amorphous indium zinc oxide with an atomic In:Zn ratio of 1:1, Zn atom (bonded to 4 O; 3.24 Å from the defect) at an O vacancy (charge +2; the missing O was bonded to 2 In and 2 Zn; nearest metals Zn at 2.3 Å, In at 2.5 Å, In at 2.7 Å, Zn at 3.1 Å and Zn at 3.2 Å) | LAK on r2SCAN geometries (remark: such values missed their lab check; a learned potential made the glass) | electric quadrupole interaction constant C_Q(⁶⁷Zn): 30.6 MHz
clean Si₀.₅Ge₀.₅(001)-(2×1) at the in-plane lattice constant of Si (−2.0% strain), reaction SiH4(g) → SiH3* + H* (dissociative adsorption) at the two atoms of one dimer (bare Si and bare Si), 2.36 nm² surface cell | r2SCAN+rVV10 (remark: this method missed its lab check on barriers; one random arrangement of the alloy) | activation energy from the adsorbed state: 0.42 eV | transition-state energy relative to the separated reactants: -0.09 eV | reverse reaction barrier: 2.09 eV | overall activation energy, largest rise from any state to a later one: 0.42 eV
elemental silicon, Sn(Si)-Nᵢ pair, charge 0, Cs symmetry, local vibrational mode: the highest of 3 | r2SCAN | ν_harm(¹⁵N) − ν_harm(¹⁴N) for isotopic substitution of the defect N: -24.1 1/cm
pristine Mo(110), ordered monolayer of the alcohol C12H26O (R-OH → RO* + ½ H2, R = dodecyl), areal density 3.58 nm⁻², 1-molecule supercell | BEEF-vdW on rev-vdW-DF2 geometries (remark: not checked against measurements) | grafting energy per molecule from the vapour onto the ungrafted surface (favourable when negative): -2.18 eV | work function Φ of the uncoated substrate: 4.79 eV
Si–O bond cleavage in Si(OSiH₃)₂(OH)-OSiH₃ (a cluster model of SiO₂) by H₂O₂ in aqueous solution with the reagent's O–O bond left intact, 3 added explicit waters, c(etchant) = 1 mol/L, along the associative path | r2SCAN-D4/SMD//B3LYP-D4 (remark: this method missed its lab check) | free energy of the pre-reaction complex with respect to the isolated reactants at 25 °C: 18.6 kJ mol⁻¹ | ΔG of the first intermediate (adduct) vs. separated reactants at 25 °C: 62.2 kJ mol⁻¹ | free energy of the hydrogen-transfer transition state TS2 with respect to the isolated reactants at 25 °C: 71.3 kJ mol⁻¹ | relative Gibbs energy of the adduct INT2 (25 °C, separated reactants as zero): 75.6 kJ mol⁻¹ | Gibbs free energy of TS3 (Si-O bond cleavage) relative to the separated reactants at 25 °C: 81.0 kJ mol⁻¹ | Gibbs free energy change from the separated reactants to the product complex at 25 °C: 37.1 kJ mol⁻¹
O dangling bond (backed by three Hf) with added H near the interface of amorphous HfO2 on monolayer MoS2, in the amorphous HfO₂, 2.0 Å away from interface 1 | HSE06+D3(BJ) (remark: one site in one model) | M_tot (spin) for charge state 0: 0.00 μB
regular Ga–O bond near the interface between amorphous InGaZnO₄ and amorphous HfO₂ on top of it, 1.4 Å into the amorphous InGaZnO4 from interface 1, total charge 0, reaction: among the atoms of Ga-O + H2, a step that breaks Ga-H, Ga-H and O-H and forms Ga-H, Ga-H and O-H | HSE06 (remark: one path at one site in one model; a more direct path may be much lower; not checked against measurements) | energy at the top of the minimum-energy path relative to the unreacted neutral site and isolated H₂: 1.90 eV
cubic indium monophosphide (F4̄3m, no. 216), under equibiaxial tensile strain in the (111) plane, relaxed along the normal | RPBE | true stress averaged over the two in-plane directions at ε_biax = 24%: 8.99 GPa